Calculated properties

Calculations on As in place of one Mo atom 1.1 Å below the Si-terminated tetragonal MoSi2(112) surface (As relaxes off the site) with rev-vdW-DF2 (remark: metastable, as the impurity lies lower away from the site) yield a signed vertical distance of As above the clean slab's top atoms of 1.03 Å, a displacement Δr of As from its nominal lattice site of 2.33 Å, a nearest-neighbor As–Si distance of 2.38 Å, an AIM atomic charge q_As of -0.51 e and a max. host atom displacement of 0.67 Å.
With rev-vdW-DF2, we obtain for substitutional As at a site 2.1 Å below the Ru(0001) surface a signed vertical distance of As above the clean slab's top atoms of -2.07 Å, a displacement Δr of As from its nominal lattice site of 0.02 Å, a nearest-neighbor As–Ru distance of 2.59 Å, an AIM atomic charge q_As of 0.04 e and a max. host atom displacement of 0.06 Å.
With rev-vdW-DF2, we obtain for the As_Ni defect 1.7 Å beneath the Ni/Si-terminated (111) surface of NiSi (axes chosen so that b < a < c) (remark: metastable, as the impurity lies over 1 eV lower away from the site) a signed vertical distance of As above the clean slab's top atoms of -1.03 Å, a displacement Δr of As from its nominal lattice site of 0.74 Å, a nearest-neighbor As–Si distance of 2.42 Å, a nearest-neighbor As–Ni distance of 2.53 Å, an AIM atomic charge q_As of -0.48 e and a max. host atom displacement of 0.73 Å.
Calculations on substitutional As at a site 4.5 Å below the Ti(0001) surface with rev-vdW-DF2 (remark: magnetic, but relaxed without spin) yield a signed vertical distance of As above the clean slab's top atoms of -4.51 Å, a displacement Δr of As from its nominal lattice site of 0.02 Å, a nearest-neighbor As–Ti distance of 2.79 Å, an AIM atomic charge q_As of -1.66 e and a max. host atom displacement of 0.23 Å.
Calculations on As in place of one Al atom 5.4 Å below the Al-terminated Al3Ti(110) surface with rev-vdW-DF2 yield a signed vertical distance of As above the clean slab's top atoms of -5.35 Å, a displacement Δr of As from its nominal lattice site of 0.01 Å, a nearest-neighbor As–Al distance of 2.73 Å, a nearest-neighbor As–Ti distance of 2.80 Å, an AIM atomic charge q_As of -1.53 e and a max. host atom displacement of 0.11 Å.
Calculations on a single As-for-Co substitution 4.1 Å under the mixed Al–Co termination of CoAl(110) with rev-vdW-DF2 yield a signed vertical distance of As above the clean slab's top atoms of -3.93 Å, a displacement Δr of As from its nominal lattice site of 0.21 Å, a nearest-neighbor As–Al distance of 2.55 Å, a nearest-neighbor As–Co distance of 2.68 Å, an AIM atomic charge q_As of -1.41 e and a max. host atom displacement of 0.26 Å.
With rev-vdW-DF2, we obtain for stepped Rh(211) with one Rh atom at a depth of 4.5 Å replaced by As a signed vertical distance of As above the clean slab's top atoms of -4.56 Å, a displacement Δr of As from its nominal lattice site of 0.02 Å, a nearest-neighbor As–Rh distance of 2.67 Å, an AIM atomic charge q_As of 0.20 e and a max. host atom displacement of 0.04 Å.
With rev-vdW-DF2, we obtain for substitutional As at a site 4.6 Å below the W(100) surface a signed vertical distance of As above the clean slab's top atoms of -4.64 Å, a displacement Δr of As from its nominal lattice site of 0.01 Å, a nearest-neighbor As–W distance of 2.73 Å, an AIM atomic charge q_As of -0.56 e and a max. host atom displacement of 0.04 Å.
Calculations on As in place of one N atom 0.8 Å below the N-terminated ε-TaN(10-11) surface (As moves off-site on relaxation) with rev-vdW-DF2 yield a signed vertical distance of As above the clean slab's top atoms of 0.98 Å, a displacement Δr of As from its nominal lattice site of 1.82 Å, a nearest-neighbor As–Ta distance of 2.56 Å, a nearest-neighbor As–N distance of 2.99 Å, an AIM atomic charge q_As of -0.73 e and a max. host atom displacement of 0.17 Å.
With rev-vdW-DF2, we obtain for As in place of one Ru atom 0.2 Å below the Ru/Si-terminated CsCl-type RuSi(110) surface (As relaxes off the site) (remark: metastable, as the impurity lies lower away from the site) a signed vertical distance of As above the clean slab's top atoms of 1.55 Å, a displacement Δr of As from its nominal lattice site of 2.18 Å, a nearest-neighbor As–Si distance of 2.37 Å, a nearest-neighbor As–Ru distance of 2.42 Å, an AIM atomic charge q_As of -0.21 e and a max. host atom displacement of 0.19 Å.
With rev-vdW-DF2, we obtain for the As_Si defect 3.4 Å beneath the Si/Ti-terminated (210) surface of TiSi (axes b < c < a) a signed vertical distance of As above the clean slab's top atoms of -3.31 Å, a displacement Δr of As from its nominal lattice site of 0.07 Å, a nearest-neighbor As–Si distance of 2.50 Å, a nearest-neighbor As–Ti distance of 2.51 Å, an AIM atomic charge q_As of -1.36 e and a max. host atom displacement of 0.08 Å.
With rev-vdW-DF2, we obtain for As in place of one Ir atom 0.8 Å below the Si-terminated IrSi(011) surface (axes b < a < c, As relaxes off the site) (remark: metastable, as the impurity lies lower away from the site) a signed vertical distance of As above the clean slab's top atoms of 0.73 Å, a displacement Δr of As from its nominal lattice site of 1.71 Å, a nearest-neighbor As–Ir distance of 2.45 Å, a nearest-neighbor As–Si distance of 2.55 Å, an AIM atomic charge q_As of -0.04 e and a max. host atom displacement of 0.25 Å.
Calculations on one As atom filling a single Si vacancy in the top atomic layer of the Si-terminated (011) facet of PtSi (axes chosen so that b < a < c) with rev-vdW-DF2 yield a signed vertical distance of As above the clean slab's top atoms of 0.21 Å, a displacement Δr of As from its nominal lattice site of 0.21 Å, a nearest-neighbor As–Pt distance of 2.57 Å, a nearest-neighbor As–Si distance of 2.85 Å, an AIM atomic charge q_As of 0.21 e and a max. host atom displacement of 0.05 Å.
With rev-vdW-DF2, we obtain for As in place of one Si atom 1.9 Å below the Si-terminated NbSi2(10-12) surface a signed vertical distance of As above the clean slab's top atoms of -1.81 Å, a displacement Δr of As from its nominal lattice site of 0.10 Å, a nearest-neighbor As–Si distance of 2.54 Å, a nearest-neighbor As–Nb distance of 2.57 Å, an AIM atomic charge q_As of -0.77 e and a max. host atom displacement of 0.23 Å.
Calculations on substitutional As at a site 3.8 Å below the Ir(100) surface with rev-vdW-DF2 (remark: the real surface reconstructs, unlike this one) yield a signed vertical distance of As above the clean slab's top atoms of -3.78 Å, a displacement Δr of As from its nominal lattice site of 0.01 Å, a nearest-neighbor As–Ir distance of 2.73 Å, an AIM atomic charge q_As of 0.35 e and a max. host atom displacement of 0.04 Å.
Calculations on the Co/Si-terminated CoSi(100) slab with As substituted for one of its top-layer Si atoms with rev-vdW-DF2 yield a signed vertical distance of As above the clean slab's top atoms of 0.29 Å, a displacement Δr of As from its nominal lattice site of 0.30 Å, a nearest-neighbor As–Co distance of 2.38 Å, a nearest-neighbor As–Si distance of 2.83 Å, an AIM atomic charge q_As of -0.15 e and a max. host atom displacement of 0.06 Å.